DFT results

Q: What does r²SCAN+rVV10 give for a Cl atom (bonded to 2 Ga of the surface) of the adsorbed product of the step MoO2Cl2 → MoO2Cl* + Cl* on clean β-Ga$_{2}$O$_{3}$(010) surface (coverage 0.73 per nm²) (remark: the surface is metastable, as it has a lower form; the product may have lower forms)?
A: The closest Cl–Ga contact distance to the surface is 2.29 Å, the length of the longest bond from chlorine to surface gallium is 2.40 Å and the height h above the top non-H atom of the adsorbate-free slab is 1.6 Å.